Computed values

PBEsol + a wind-force scattering model run on hexagonal Ru (space group P63/mmc, No. 194), vacancy-mediated jump of one Ag solute atom into an adjacent vacant Ru site, hop length 2.7 Å, hop vector (1, 1, 0) in units of the lattice vectors a, b, c (remark: the same calculation in r2SCAN missed its lab check; the calculated sign isn't robust; its sign is often wrong in transition metals) finished: electromigration wind-force coefficient K, Z*_wind × ρ, with j parallel to the jump vector (negative = force in the direction of electron flow) = -5 uOhm cm
PBEsol + a wind-force scattering model run on tetragonal Si1 Ta2 (space group I4/mcm, No. 140), single Ta self-diffusion hop by the vacancy mechanism, hop length 2.94 Å, hop vector (-0.17, 0.17, 0.5) in units of the lattice vectors a, b, c (remark: the same calculation in r2SCAN missed its lab check; the calculated sign isn't robust; its sign is often wrong in transition metals) finished: electromigration wind-force coefficient K, Z*_wind × ρ, with j parallel to the jump vector (negative = force in the direction of electron flow) = 21 uOhm cm
RPBE + a wind-force scattering model run on orthorhombic Si2 Ti1 (space group Cmcm, No. 63), single Si self-diffusion hop by the vacancy mechanism, diffusion step of 3.15 Å between Si sites, from 4c (closest atom Si, 2.38 Å away) to 4c (closest atom Si, 2.51 Å away), displacement 0, -0.19, 0.5 in lattice coordinates (remark: the same calculation in r2SCAN missed its lab check; the scattering model may not suit this case; the calculated sign isn't robust; its sign is often wrong in transition metals) finished: electromigration wind-force coefficient K, Z*_wind × ρ, with j parallel to the jump vector (negative = force in the direction of electron flow) = -1 uOhm cm
PBEsol + a wind-force scattering model run on cubic Ag (space group Fm-3m, No. 225), vacancy-mediated jump of one Ni solute atom into an adjacent vacant Ag site, hop length 2.9 Å, hop vector (0, 0.5, 0.5) in units of the lattice vectors a, b, c (remark: the same calculation in r2SCAN missed its lab check; not relaxed in its magnetic state) finished: electromigration wind-force coefficient K, Z*_wind × ρ, with j parallel to the jump vector (negative = force in the direction of electron flow) = -175 uOhm cm
PBEsol + a wind-force scattering model run on cubic Nb (space group Im-3m, No. 229), vacancy-mediated jump of one Al solute atom into an adjacent vacant Nb site, hop length 2.86 Å, hop vector (0.5, 0.5, 0.5) in units of the lattice vectors a, b, c (remark: the same calculation in r2SCAN missed its lab check; its sign is often wrong in transition metals) finished: electromigration wind-force coefficient K, Z*_wind × ρ, with j parallel to the jump vector (negative = force in the direction of electron flow) = 63 uOhm cm
r²SCAN + a wind-force scattering model run on Ta (space group Im-3m), jump of one solute Nb atom into a neighboring Ta vacancy, 2.86 Å jump with fractional vector 0.5, 0.5, 0.5 (remark: this method missed its lab check; its sign is often wrong in transition metals) finished: electromigration wind-force coefficient K, Z*_wind × ρ, with j parallel to the jump vector (negative = force in the direction of electron flow) = 124 uOhm cm
r²SCAN + a wind-force scattering model run on Al (space group Fm-3m), jump of one solute Zn atom into a neighboring Al vacancy, 2.83 Å jump with fractional vector 0, 0.5, 0.5 (remark: this method missed its lab check) finished: electromigration wind-force coefficient K, Z*_wind × ρ, with j parallel to the jump vector (negative = force in the direction of electron flow) = -68 uOhm cm
PBEsol + a wind-force scattering model run on Ir (space group Fm-3m), jump of one solute Al atom into a neighboring Ir vacancy, 2.72 Å jump with fractional vector 0, 0.5, 0.5 (remark: the same calculation in r2SCAN missed its lab check; its sign is often wrong in transition metals) finished: electromigration wind-force coefficient K, Z*_wind × ρ, with j parallel to the jump vector (negative = force in the direction of electron flow) = 49 uOhm cm
RPBE + a wind-force scattering model run on cubic Rh (space group Fm-3m, No. 225), vacancy-mediated jump of one Cu solute atom into an adjacent vacant Rh site, hop length 2.69 Å, hop vector (0, 0.5, 0.5) in units of the lattice vectors a, b, c (remark: the same calculation in r2SCAN missed its lab check; the calculated sign isn't robust; its sign is often wrong in transition metals) finished: electromigration wind-force coefficient K, Z*_wind × ρ, with j parallel to the jump vector (negative = force in the direction of electron flow) = 5 uOhm cm
r²SCAN + a wind-force scattering model run on trigonal Al3 Cu2 (space group P-3m1, No. 164), single Cu self-diffusion hop by the vacancy mechanism, hop length 2.85 Å, hop vector (0.33, 0.67, 0.32) in units of the lattice vectors a, b, c (remark: this method missed its lab check; another atom leaves its site on the way; the jump passes through an intermediate minimum) finished: electromigration wind-force coefficient K, Z*_wind × ρ, with j parallel to the jump vector (negative = force in the direction of electron flow) = -109 uOhm cm, wind effective valence multiplied by resistivity, K, for current flow parallel to c (negative sign for a wind force along the electron flow) = -110 uOhm cm, electron-wind coefficient K, wind effective charge times resistivity, for current perpendicular to c (negative for a force along the electron flow) = -108 uOhm cm
PBEsol + a wind-force scattering model run on cubic Cu (space group Fm-3m, No. 225), vacancy-mediated jump of one Rh solute atom into an adjacent vacant Cu site, hop length 2.53 Å, hop vector (0, 0.5, 0.5) in units of the lattice vectors a, b, c (remark: the same calculation in r2SCAN missed its lab check) finished: electromigration wind-force coefficient K, Z*_wind × ρ, with j parallel to the jump vector (negative = force in the direction of electron flow) = -353 uOhm cm
LAK + a wind-force scattering model run on orthorhombic Al1 Hf1 (space group Cmcm, No. 63), single Hf self-diffusion hop by the vacancy mechanism, hop length 3.28 Å, hop vector (0.5, 0.17, 0.5) in units of the lattice vectors a, b, c (remark: the same calculation in r2SCAN missed its lab check; its sign is often wrong in transition metals) finished: electromigration wind-force coefficient K, Z*_wind × ρ, with j parallel to the jump vector (negative = force in the direction of electron flow) = 22 uOhm cm
LAK + a wind-force scattering model run on tetragonal Al2 Cu1 (space group I4/mcm, No. 140), single Al self-diffusion hop by the vacancy mechanism, hop length 3.07 Å, hop vector (-0.32, 0, -0.5) in units of the lattice vectors a, b, c (remark: the same calculation in r2SCAN missed its lab check) finished: electromigration wind-force coefficient K, Z*_wind × ρ, with j parallel to the jump vector (negative = force in the direction of electron flow) = -106 uOhm cm
LAK + a wind-force scattering model run on orthorhombic Al3 Ni5 (space group Cmmm, No. 65), single Ni self-diffusion hop by the vacancy mechanism, Ni(2a) → Ni(4e) jump, distance 2.47 Å, fractional displacement (0.25, 0.25, 0), cell with a < b (remark: the same calculation in r2SCAN missed its lab check; its sign is often wrong in transition metals) finished: electromigration wind-force coefficient K, Z*_wind × ρ, with j parallel to the jump vector (negative = force in the direction of electron flow) = -214 uOhm cm
RPBE + a wind-force scattering model run on orthorhombic Sc1 Si1 (space group Cmcm, No. 63), single Si self-diffusion hop by the vacancy mechanism, hop length 2.43 Å, hop vector (0, -0.16, -0.5) in units of the lattice vectors a, b, c (remark: the same calculation in r2SCAN missed its lab check; not relaxed in its magnetic state; its sign is often wrong in transition metals) finished: electromigration wind-force coefficient K, Z*_wind × ρ, with j parallel to the jump vector (negative = force in the direction of electron flow) = 134 uOhm cm
RPBE + a wind-force scattering model run on tetragonal Mo5 Si3 (space group I4/mcm, No. 140), single Mo self-diffusion hop by the vacancy mechanism, Mo(16k) → equivalent Mo site, jump distance 2.72 Å, fractional displacement (0.2, -0.2, 0) (remark: the same calculation in r2SCAN missed its lab check; the calculated sign isn't robust; its sign is often wrong in transition metals) finished: electromigration wind-force coefficient K, Z*_wind × ρ, with j parallel to the jump vector (negative = force in the direction of electron flow) = 4 uOhm cm
r²SCAN + a wind-force scattering model run on orthorhombic Al2 Ti1 (space group Cmmm, No. 65), single Al self-diffusion hop by the vacancy mechanism, 2.71 Å hop between equivalent Al 4j sites, jump vector (0.5, -0.15, 0) in fractional coordinates, a < b (remark: this method missed its lab check; the scattering model may not suit this case; its sign is often wrong in transition metals) finished: electromigration wind-force coefficient K, Z*_wind × ρ, with j parallel to the jump vector (negative = force in the direction of electron flow) = 32 uOhm cm, wind effective valence times resistivity, K, for current flow parallel to a (negative sign for a wind force along the electron flow) = 77 uOhm cm, K (= Z*_w·ρ, I ∥ b, negative along the electron flow) = -18 uOhm cm
RPBE + a wind-force scattering model run on orthorhombic Si1 Zr1 (space group Cmcm, No. 63), single Si self-diffusion hop by the vacancy mechanism, hop length 3.77 Å, hop vector (-1, 0, 0) in units of the lattice vectors a, b, c (remark: the same calculation in r2SCAN missed its lab check; its sign is often wrong in transition metals) finished: electromigration wind-force coefficient K, Z*_wind × ρ, with j parallel to the jump vector (negative = force in the direction of electron flow) = 66 uOhm cm
RPBE + a wind-force scattering model run on orthorhombic Si1 Ti1 (space group Pnma, No. 62), single Ti self-diffusion hop by the vacancy mechanism, hop length 3.19 Å, hop vector (-0.35, 0.5, 0.26) in units of the lattice vectors a, b, c (remark: the same calculation in r2SCAN missed its lab check; may be far off, as the crystal has few carriers; its sign is often wrong in transition metals) finished: electromigration wind-force coefficient K, Z*_wind × ρ, with j parallel to the jump vector (negative = force in the direction of electron flow) = -114 uOhm cm
LAK + a wind-force scattering model run on cubic Al2 Y1 (space group Fd-3m, No. 227), single Al self-diffusion hop by the vacancy mechanism, hop length 2.78 Å, hop vector (0, -0.25, 0.25) in units of the lattice vectors a, b, c (remark: the same calculation in r2SCAN missed its lab check; its sign is often wrong in transition metals) finished: electromigration wind-force coefficient K, Z*_wind × ρ, with j parallel to the jump vector (negative = force in the direction of electron flow) = -261 uOhm cm
r²SCAN + a wind-force scattering model run on orthorhombic Hf1 Si2 (space group Cmcm, No. 63), single Hf self-diffusion hop by the vacancy mechanism, hop length 3.64 Å, hop vector (0, 0, -1) in units of the lattice vectors a, b, c (remark: this method missed its lab check; another atom leaves its site on the way; its sign is often wrong in transition metals) finished: electromigration wind-force coefficient K, Z*_wind × ρ, with j parallel to the jump vector (negative = force in the direction of electron flow) = -70 uOhm cm
RPBE + a wind-force scattering model run on Al3Nb (space group I4/mmm), jump of one host Al atom into a neighboring Al vacancy, 2.88 Å jump with fractional vector -0.5, 0, -0.25, from the 2b Al site to the 4d Al site, D022 structure (remark: the same calculation in r2SCAN missed its lab check; the scattering model may not suit this case; may be far off, as the crystal has few carriers; the calculated sign isn't robust; its sign is often wrong in transition metals) finished: electromigration wind-force coefficient K, Z*_wind × ρ, with j parallel to the jump vector (negative = force in the direction of electron flow) = -28 uOhm cm
RPBE + a wind-force scattering model run on cubic Au (space group Fm-3m, No. 225), vacancy-mediated jump of one Al solute atom into an adjacent vacant Au site, hop length 2.92 Å, hop vector (0, 0.5, 0.5) in units of the lattice vectors a, b, c (remark: the same calculation in r2SCAN missed its lab check) finished: electromigration wind-force coefficient K, Z*_wind × ρ, with j parallel to the jump vector (negative = force in the direction of electron flow) = -151 uOhm cm
PBEsol + a wind-force scattering model run on cubic Ni1 Si2 (space group Fm-3m, No. 225), single Ni self-diffusion hop by the vacancy mechanism, hop length 3.81 Å, hop vector (0, 0.5, 0.5) in units of the lattice vectors a, b, c (remark: the same calculation in r2SCAN missed its lab check; the real crystal may never be dilute in its defects; may depend on the cell's size; its sign is often wrong in transition metals; the jump passes through an intermediate minimum) finished: electromigration wind-force coefficient K, Z*_wind × ρ, with j parallel to the jump vector (negative = force in the direction of electron flow) = -222 uOhm cm